First-principles data

| Crystal | Symmetry | Functional | Result |
|---|---|---|---|
| Mn2CoB2 | Cmmm | r²SCAN | hyperbolic bandwidth 0.00 eV |
| CoRu4Ga5 | P4/mmm | r2SCAN + SOC | magnetocrystalline anisotropy K 0.079 MJ/m³; magnetic anisotropy energy (MAE) 0.065 meV per magnetic atom |
| AlTi2Te4 | C2/m | r2SCAN + SOC | magnetocrystalline anisotropy K 0.087 MJ/m³; magnetic anisotropy energy (MAE) 0.048 meV per magnetic atom |
| tetragonal Pd4Pt4Au | I4/mmm | r2SCAN + SOC | magnetocrystalline anisotropy K -1.13 MJ/m³; magnetic anisotropy energy (MAE) -0.12 meV per magnetic atom |
| monoclinic K2Li2US4 | C2/m | r²SCAN | magnitude of the Li quadrupole coupling constant 0.036 MHz; highest ν_NQR(Li) 0.019 MHz |
| Y2IrAuC | P4/mmm | r²SCAN | main component Vzz of the EFG tensor at Au -9.34 ×10²¹ V/m²; asymmetry parameter of the electric field gradient at Au 0.00; magnitude of the Au quadrupole coupling constant 123 MHz; highest ν_NQR(Au) 61.7 MHz |
| orthorhombic Cu3InO6 | Cmmm | r²SCAN | antiferromagnetic ordering temperature 95 K; mean-field critical temperature 135 K; Weiss temperature -189 K; spin wave (SW) bandwidth WSW 72 meV; maximum spin-wave velocity 33 km/s; slowest magnon speed 12 km/s |
| tetragonal ThPt2B2C | I4/mmm | r²SCAN | main component Vzz of the EFG tensor at Pt 7.35 ×10²¹ V/m²; asymmetry parameter of the electric field gradient at Pt 0.00 |